Within DFT (r2SCAN), the 24 O atoms (those within 4 Å of the defect) at an O vacancy with two H 4.1 and 4.2 Å away (charge 0; as two H on metals; the missing O was bonded to 4 In; the metals nearest to the vacant site are In at 2.3 Å, In at 2.6 Å, In at 2.6 Å, In at 2.8 Å and Zn at 3.0 Å) in amorphous In-Zn oxide (In:Zn = 1:2) (remark: not checked against measurements; a learned potential made the glass) is found to have a mean initial-state chemical shift in O 1s binding energy with respect to the same sites in the defect-free host of -0.08 eV.
Within DFT (r2SCAN), the 11 O atoms (those within 4 Å of the defect) at an O vacancy (charge 0; the missing O was bonded to 2 In and 2 Ga; nearest metals Ga at 1.8 Å, In at 1.9 Å, Ga at 2.4 Å, In at 2.6 Å and Ga at 3.4 Å) in low-density amorphous InGaZnO₄ (5.53 g/cm³) (remark: not checked against measurements; a learned potential made the glass) is found to have a mean initial-state chemical shift in O 1s binding energy with respect to the same sites in the defect-free host of -0.03 eV.
Within DFT (r2SCAN), the 11 non-hydroxyl O atoms (those within 4 Å of the defect) at interstitial H (charge -1; as a hydroxyl; nearest metals In at 2.5 Å, Zn at 2.6 Å, In at 2.7 Å, In at 2.7 Å and Zn at 2.8 Å) in amorphous mixed oxide of indium, gallium and zinc in the atomic proportions 1:2:1 (remark: not checked against measurements; a learned potential made the glass; it may ionize in a larger cell; metals trap two of the electrons, and in HSE06 such forms are almost never as stable as charge +1; includes a lasting rearrangement of the glass; without the cell's charged background, about 0.2 eV higher per unit of positive charge) is found to have a mean initial-state chemical shift in O 1s binding energy with respect to the same sites in the defect-free host of 0.00 eV.
The 10 O atoms (those within 4 Å of the defect) at interstitial H (charge -1; as H on metal; nearest metals In at 2.0 Å, In at 2.0 Å, Zn at 2.6 Å, Zn at 3.0 Å and Ga at 3.2 Å) in amorphous mixed oxide of indium, gallium and zinc in the atomic proportions 5:1:3 was studied in DFT (r2SCAN) (remark: not checked against measurements; a learned potential made the glass; usually not the lowest form at this charge; without the cell's charged background, about 0.2 eV higher per unit of positive charge), where its mean initial-state chemical shift in O 1s binding energy with respect to the same sites in the defect-free host equals -0.09 eV.
The 12 O atoms (those within 4 Å of the defect) at an O vacancy (charge +2; the missing O was bonded to 4 Zn; nearest metals Zn at 1.5 Å, Zn at 1.9 Å, Zn at 2.8 Å, Zn at 2.9 Å and Zn at 3.0 Å) in a-InZnO (In:Zn = 1:3) was studied in DFT (r2SCAN) (remark: not checked against measurements; a learned potential made the glass; includes a lasting rearrangement of the glass; without the cell's charged background, about 0.2 eV higher per unit of positive charge), where its mean initial-state chemical shift in O 1s binding energy with respect to the same sites in the defect-free host equals 0.25 eV.
The 14 O atoms (those within 4 Å of the defect) at an O vacancy holding one H (charge -1; as H on metal; the missing O was bonded to 1 In and 3 Zn; nearest metals Zn at 1.9 Å, Zn at 2.0 Å, Zn at 2.1 Å, In at 2.6 Å and Zn at 3.1 Å) in amorphous In-Zn oxide (In:Zn = 1:5) was studied in DFT (r2SCAN) (remark: not checked against measurements; a learned potential made the glass; metals trap two of the electrons, and in HSE06 such forms are almost never as stable as charge +1; without the cell's charged background, about 0.2 eV higher per unit of positive charge), where its mean initial-state chemical shift in O 1s binding energy with respect to the same sites in the defect-free host equals 0.06 eV.
Within DFT (r2SCAN), the 11 non-hydroxyl O atoms (those within 4 Å of the defect) at interstitial H (charge -1; as a hydroxyl; nearest metals In at 2.7 Å, In at 2.8 Å, In at 2.8 Å, In at 3.0 Å and In at 3.0 Å) in amorphous In-Ga-Zn oxide (In:Ga:Zn = 10:1:1) (remark: not checked against measurements; a learned potential made the glass; metals trap two of the electrons, and in HSE06 such forms are almost never as stable as charge +1; includes a lasting rearrangement of the glass; without the cell's charged background, about 0.2 eV higher per unit of positive charge) is found to have a mean initial-state chemical shift in O 1s binding energy with respect to the same sites in the defect-free host of -0.09 eV.
Within DFT (r2SCAN), the 16 O atoms (those within 4 Å of the defect) at an O vacancy holding two H (charge 0; as two H on metals; the missing O was bonded to 1 In and 2 Ga; nearest metals Ga at 2.0 Å, Ga at 2.2 Å, In at 2.7 Å, In at 3.4 Å and In at 3.6 Å) in amorphous mixed oxide of indium, gallium and zinc in the atomic proportions 3:1:1 (remark: not checked against measurements; a learned potential made the glass) is found to have a mean initial-state chemical shift in O 1s binding energy with respect to the same sites in the defect-free host of 0.20 eV.